Relaxed structures from a DFT study of one O2 molecule on free-standing monolayer 1H-MoS2 with a hole of one ring (three Mo and three S columns)

They can include metastable forms, forms that only their symmetry keeps from distorting, and reference structures, such as a clean host or a free molecule. Many lattices were held, and may come from another functional. Learned potentials proposed many of the starting structures, and made any amorphous part.

A sheet (24 Mo, 2 O and 48 S atoms, net moment 2 μB), relaxed in r2SCAN+rVV10:
74
Lattice="14.2902 8.2505 0 -14.2902 8.2505 0 0 0 17" pbc="T T F"
S -3.151 3.61 6.948
S 3.139 3.625 6.914
S -6.349 3.664 6.947
S 6.366 3.679 6.937
S -7.932 6.42 6.931
S -4.759 6.412 6.937
S -1.599 6.417 6.938
S 1.579 6.385 6.947
S 4.759 6.404 6.937
S 7.936 6.428 6.942
S -9.57 9.172 6.927
S -6.346 9.182 6.941
S -3.165 9.181 6.94
S -0.003 9.153 6.941
S 3.165 9.159 6.943
S 6.358 9.167 6.94
S 4.763 11.909 6.935
S -1.569 11.974 6.926
S 1.559 11.955 6.938
S -0.042 3.591 6.969
S 11.164 6.495 6.984
S 9.586 9.17 6.952
S -4.737 11.944 6.952
S -11.217 6.475 7.12
Mo -3.17 1.829 8.501
Mo 3.127 1.837 8.493
Mo 1.553 4.525 8.494
Mo -7.949 4.589 8.499
Mo -4.749 4.58 8.498
Mo -1.56 4.567 8.496
Mo 4.772 4.569 8.496
Mo 7.945 4.602 8.501
Mo -9.486 7.348 8.496
Mo -6.344 7.335 8.497
Mo -3.183 7.339 8.498
Mo -0.012 7.319 8.499
Mo 3.172 7.32 8.498
Mo 6.343 7.337 8.5
Mo 9.554 7.318 8.504
O -12.612 9.185 8.495
Mo -7.934 10.109 8.496
Mo -4.754 10.095 8.5
Mo -1.571 10.084 8.503
Mo 1.569 10.067 8.503
Mo 4.766 10.078 8.501
Mo 7.949 10.073 8.501
Mo 3.184 12.792 8.503
Mo -3.143 12.894 8.506
Mo -0.029 12.875 8.507
O 0.029 14.581 8.506
S -11.213 6.477 9.88
S -3.149 3.614 10.049
S -0.042 3.587 10.018
S 1.579 6.381 10.047
S 11.157 6.491 10.032
S 3.137 3.622 10.073
S -6.348 3.666 10.051
S 6.362 3.677 10.058
S -7.932 6.422 10.064
S -4.76 6.412 10.059
S -1.599 6.415 10.058
S 4.757 6.401 10.059
S 7.932 6.427 10.062
S -0.003 9.148 10.062
S -9.573 9.174 10.061
S -6.35 9.181 10.055
S -3.168 9.178 10.061
S 3.166 9.155 10.058
S 6.358 9.166 10.062
S 9.586 9.173 10.053
S -4.742 11.941 10.053
S 4.766 11.91 10.068
S -1.571 11.97 10.086
S 1.562 11.953 10.072

A sheet (24 Mo, 2 O and 48 S atoms, net moment 2 μB), relaxed in r2SCAN+rVV10:
74
Lattice="14.2902 8.2505 0 -14.2902 8.2505 0 0 0 17" pbc="T T F"
S 3.097 3.598 6.928
S 6.318 3.648 6.943
S -7.994 6.407 6.948
S -4.792 6.397 6.937
S -1.618 6.404 6.938
S 4.734 6.383 6.944
S 7.946 6.41 6.946
S -9.625 9.134 6.927
S 6.344 9.145 6.939
S 9.575 9.15 6.936
S -6.395 9.159 6.942
S -3.199 9.171 6.938
S -0.023 9.163 6.942
S 3.145 9.151 6.938
S -4.767 11.927 6.945
S 4.737 11.896 6.938
S 7.924 11.898 6.942
S -1.58 11.966 6.936
S -3.167 3.592 6.953
S -0.062 3.566 6.971
S 1.552 6.373 6.951
S 11.238 6.488 6.978
S 1.528 11.961 6.952
S 3.059 14.663 6.967
O 0.434 0.253 8.525
O 1.548 0.894 8.511
Mo 3.13 1.806 8.502
Mo -1.581 4.549 8.496
Mo 1.519 4.507 8.5
Mo 4.719 4.541 8.499
Mo -4.771 4.562 8.494
Mo 7.92 4.573 8.496
Mo -9.626 7.312 8.498
Mo -6.385 7.317 8.495
Mo -3.205 7.328 8.494
Mo -0.035 7.318 8.496
Mo 3.144 7.313 8.497
Mo 6.336 7.312 8.496
Mo 9.594 7.321 8.493
Mo 11.102 10.039 8.493
Mo -7.997 10.066 8.498
Mo -4.79 10.081 8.494
Mo -1.612 10.102 8.493
Mo 1.566 10.088 8.495
Mo 4.744 10.061 8.495
Mo 7.944 10.054 8.494
Mo -0.047 12.844 8.492
Mo 6.321 12.811 8.495
Mo -3.154 12.898 8.492
Mo 3.149 12.858 8.495
S -3.168 3.591 10.036
S -0.064 3.569 10.027
S -7.992 6.405 10.043
S 1.551 6.377 10.046
S 7.949 6.411 10.044
S 11.245 6.492 10.002
S 9.576 9.15 10.05
S -6.392 9.158 10.05
S -3.198 9.172 10.049
S -0.025 9.165 10.048
S -4.764 11.928 10.043
S 7.924 11.897 10.047
S -1.579 11.967 10.05
S 1.526 11.963 10.036
S 3.056 14.664 10.022
S 3.099 3.6 10.073
S 6.321 3.649 10.052
S -4.792 6.397 10.052
S -1.62 6.405 10.053
S 4.736 6.386 10.052
S -9.621 9.132 10.072
S 6.345 9.146 10.05
S 3.145 9.153 10.054
S 4.737 11.897 10.052
